Calculated properties

## a-Al₂O₃/(-201) β-Ga₂O₃ heterostructure, O atom (bonded to 3 Al at 1.74 to 1.99 Å; 2.0 Å from the defect's centre; 4.1 Å into the amorphous Al2O3 from the interface) at an O vacancy (charge +2; 2.6 Å into the amorphous Al2O3 from the interface) in a stack
PBEsol ΔSCF on HSE06 geometries results
remark: atoms' shifts narrowly missed their lab check; one small model of the interface; the glass has partly ordered; includes a wider rearrangement of the stack
core-level O 1s binding-energy shift (relative to the same atom without the defect): 1.40 eV
initial-state part of the O 1s shift (relative to the same atom without the defect): 1.30 eV
final-state (screening) part of the O 1s shift (relative to the same atom without the defect): 0.10 eV

## gas-phase dissociation P(SiMe3)Cl2 → P(SiMe3)Cl + Cl
CCSD(T)//ωB97X-D3(BJ) results
remark: not checked against measurements
bond dissociation energy at 0 K: 3.33 eV

## H abstraction from adsorbed BH₂OC(CF₃)(CHC(CF₃)(O)), giving BHOC(CF₃)(CHC(CF₃)(O))* + H*, on Ir(111)
optB88-vdW//rev-vdW-DF2 results
remark: the same calculation in rev-vdW-DF2 missed its lab check; the path may not begin at the reactant's pose; no saddle was found on the path
energy of the proposed path's top relative to the gas-phase reactant: -2.15 eV

## WO₂Cl₂* → WO₂Cl* + Cl* over Si-terminated tetragonal WSi₂(112) in the presence of 4.8 CH₃ per nm², 1.24 nm² cell
r²SCAN+rVV10//rev-vdW-DF2 results
remark: the same calculation in rev-vdW-DF2 missed its lab check on clean surfaces' barriers; the barrier may be far too high, as the path may not begin at the reactant's lowest pose; the saddle has no imaginary mode on a rigid slab; the surface itself rearranges; the layer rearranges into a higher form than its reference, and a lower one may exist
energy of the transition state relative to the gas-phase reactant: -0.03 eV
energy of the transition state less that on the clean surface, both relative to the gas: 2.51 eV

## Ruddlesden-Popper Sr₄Ti₃O₁₀ with 2 Ti replaced by Sn per 2 formula units, lowest arrangement found, stress-free, space group P21/c, the ideal Ruddlesden-Popper cell's axes a ≤ b
LDA results
remark: not checked against measurements; the Ruddlesden-Popper cell can't hold tilts that may lower it; functionals give different space groups
lattice constant a: 3.884 Å
lattice constant b: 3.884 Å
lattice constant c: 28.188 Å
volume per formula unit: 212.60 Å³
mean bond angle at the anions that join octahedra: 169.8 degrees
largest deviation of a cell angle from 90°: 0.1 degrees

## protolytic elimination of H₂ from GeH₂I₂ + HI to form GeHI₃ in the gas phase
PBE0-D3(BJ)//ωB97X-D3(BJ) results
reaction enthalpy at 298 K: -65.6 kJ/mol

## monoclinic ZrO₂, complex formed by O-site N and O-site N (NO–NO), charge +2, spin 1, on the O site with 3 Zr at a mean 2.09 Å and the O site with 3 Zr at a mean 2.09 Å, about C1 symmetry, nucleus: N with 1 N at 1.26 Å and 2 Zr at 2.23 to 2.28 Å, part of the defect and with the most spin
r²SCAN on HSE06 geometries results
remark: the ground state is unsure; in a test radical the isotropic part was over 25% off the all-electron value
isotropic ¹⁴N hyperfine coupling a: 22.6 MHz
axial ¹⁴N hyperfine coupling b (A∥ = a + 2b): -11.1 MHz

## hydrogen-terminated InN(000-1) surface, reaction GaCH3(g) → GaCH3* (adsorption of a growth species), H on three top atoms in four, 1.30 nm² cell
HSE06-D3(BJ)//r²SCAN+rVV10 results
remark: not checked against measurements
adsorption energy (negative if bound): -1.63 eV

## monoclinic HfO2 (space group P21/c), F on O's site next to In on Hf's site, charge -1, spin 1/2, on the O site with 3 Hf at a mean 2.08 Å, about C1 symmetry, nucleus: Hf with 7 O at 2.06 to 2.24 Å, 4.01 Å from the atom with the most spin
PBEsol on HSE06 geometries results
remark: this charge is never the stable one
net spin on the atom (in its Voronoi cell): 0.018 electrons

## clean Ge(100)-p(2×2) with buckled dimers, C atom (bonded to 3 C) of intact adsorbed Ru(EtCp)2, coverage 0.78 per nm²
r²SCAN ΔSCF on r²SCAN+rVV10 geometries results
remark: not checked against measurements; partly dissociated, with a bond stretched by over 18%
initial-state part of the C 1s shift (relative to C bonded to 3 C and Ru in gaseous Ru(EtCp)2): 1.70 eV

## pristine (111) facet of Ni, ordered monolayer of the carboxylic acid C5H10O2 (R-COOH → RCOO* + ½ H2, R = butyl), 4.81 molecules per nm², 1 per cell
rev-vdW-DF2 results
remark: this kind of calculation missed its lab check; such changes were mostly too negative
change in work function on coating: -1.57 eV

## Cu_Al substitutional defect at the NiAl(110)/Ru(0001) coincidence-lattice interface, substituting on the most open Al site, one solute atom per 0.93 nm², matched at 8:15 surface cells, rotated by 30°, Ru strained by -0.2% and -2.2%
r2SCAN results
remark: not checked against measurements; an idealized interface, with no sites tried inside the Ru
segregation energy from a substitutional site in bulk NiAl (negative if bound): 0.21 eV

## amorphous oxide with a metal composition of In:Ga:Zn = 5:1:3, Zn atom (bonded to 4 O; 3.01 Å from the defect) at an O vacancy holding one H (charge +1; as H on metal; the missing O was bonded to 3 In and 1 Zn; nearest metals Zn at 1.9 Å, In at 2.1 Å, In at 2.2 Å, In at 2.8 Å and Zn at 3.0 Å)
HSE06 on r²SCAN geometries results
remark: such values missed their lab check; a learned potential made the glass
quadrupole coupling C_Q of ⁶⁷Zn: -27.6 MHz

## gaseous Ti(C5Me5)H3⁺, doublet, rearranged, cation of: trihydrido(pentamethylcyclopentadienyl)titanium
ωB97X-D3(BJ) results
Hirshfeld charge on the Ti atom: 0.50 e
Hirshfeld spin population on the Ti atom: 0.88

## diamond(111):H at one monolayer, one H bonded to each outermost C atom, etch step (*C)3CH + NF2(g) → (*C)3C• + NHF2(g) (NF2• taking H), 0.88 nm² cell
HSE06-D3(BJ)//r²SCAN+rVV10 with a CCSD(T) cluster correction results
remark: this method missed its lab check on barriers; a state is metallic, and so sensitive to the k-mesh; its electronic state is in doubt; semilocal DFT tends to lower or remove radicals' barriers
activation barrier (from the adsorbed state): 1.19 eV
overall barrier (largest rise from any state to a later one, desorption included): 1.27 eV

## wurtzite AlN, complex formed by Al-site Zr and N-site C (ZrAl–CN), charge +1, spin 1/2, about C3v symmetry, nucleus: N with 4 Al at 1.89 to 1.90 Å, 2.94 Å from the atom with the most spin, mean of 3 alike
r²SCAN on HSE06 geometries results
remark: the sign means little, as η is near 1
quadrupole coupling eQVzz/h of ¹⁴N: 0.20 MHz

## gas-phase dissociation NiH(dmamp) → NiH + dmamp, dmamp: 1-dimethylamino-2-methyl-2-propoxo
ωB97M-V//ωB97X-D3(BJ) results
remark: not checked against measurements
bond dissociation energy at 0 K: 3.60 eV

## SiO₂ glass with six Si atoms per OH group (represented by Si₃₆O₇₅H₆), one Cl2 molecule
PBE0-D3(BJ) on r²SCAN+rVV10 geometries results
remark: not checked against measurements; the glass is a bond-switching model; in some cells a lower path may be missing, or counted from a lower form of the glass
barrier to permeation (highest point of the easiest path through the glass, relative to the free gas, median over 5 cells): 1.36 eV
barrier to diffusion (highest point of the easiest path through the glass, relative to the lowest site, median over 5 cells): 1.94 eV

## Ga–P oxidation by H₂O₂(aq) in GaP modeled as the Ga(OH)₂(H₂O)-PH₂ cluster, 3 further explicit waters, etchant at 1 mol/L, multistep oxidation
ωB97M-V/C-PCM//B3LYP-D4 results
remark: this method missed its lab check; probably too high, as this functional overestimates saddles with a long O-O bond; includes the metal's uptake of water; the metal may hold too few waters
Gibbs energy of the third transition state relative to the separated reactants (P-O forms, Ga-P breaks, O-O breaks and H transfer, 25 °C): 83.0 kJ/mol

## step SiF₃N(CH₃)₂* → N(CH₃)₂* + SiF₃* on the (131) surface of C54-TiSi₂ (a < b < c) with Si/Ti termination
optB88-vdW//rev-vdW-DF2 results
remark: the same calculation in rev-vdW-DF2 missed its lab check; DFT didn't follow the whole path
activation barrier from the adsorbed reactant: 0.26 eV
energy of the transition state relative to the gas-phase reactant: -0.94 eV

## a-SiO₂/(-201) β-Ga₂O₃ heterostructure, Si atom (bonded to 3 O at 1.60 to 1.64 Å and 1 Si at 2.28 Å; 2.6 Å from the defect's centre; 2.5 Å into the amorphous SiO2 from the interface) at an O vacancy (charge 0; 1.3 Å into the amorphous SiO2 from the interface) in a stack
PBEsol ΔSCF on HSE06 geometries results
remark: atoms' shifts narrowly missed their lab check; one small model of the interface; the frozen core made Si's shifts 12% too large in test molecules
core-level Si 2p binding-energy shift (relative to the same atom without the defect): -2.16 eV
initial-state part of the Si 2p shift (relative to the same atom without the defect): -1.79 eV
final-state (screening) part of the Si 2p shift (relative to the same atom without the defect): -0.37 eV

## Si-rich a-SiN:H with 13 at.% H (Si₅₂N₅₆H₁₆ model), reaction Si-H + NH3 → Si-NH2 + H2 of one molecule with one Si-H bond, at one 1.49 Å bond picked as typical, with the attacked Si bonded to 1 H, 2 N and 1 Si, and the leaving H to 1 Si
transition-state theory on r²SCAN+rVV10 results
remark: not checked against measurements; the glass is a bond-switching model; may be several orders of magnitude too high; a higher saddle may lie on the way; no tunnelling or back reaction
log10 of the rate constant in s⁻¹ (once the molecule is beside the bond, 25 °C): 6.4
log10 of the rate per bond in s⁻¹ (in equilibrium with the gas at 1 bar, 25 °C): -20.0

## adsorbed H atom on the Si-terminated NiSi₂(111) surface precovered with 6.1 I atoms/nm², 1.15 nm² cell
rev-vdW-DF2 results
shortest bond from adsorbate H to surface Si: 1.50 Å

## amorphous ZnSnO3, reaction Sn-O + NH3 → Sn-NH2 + H-O of one molecule with one Sn-O bond, at one 2.04 Å bond picked as typical, with the attacked Sn bonded to 6 O, and the leaving O to 2 Sn and 1 Zn at angles of 127° and 128° to the bond
PBE0-D3(BJ) on r²SCAN+rVV10 geometries results
remark: a learned potential made the glass; a higher saddle may lie on the way
theoretical gap of the cell at Γ (at the transition state): 3.29 eV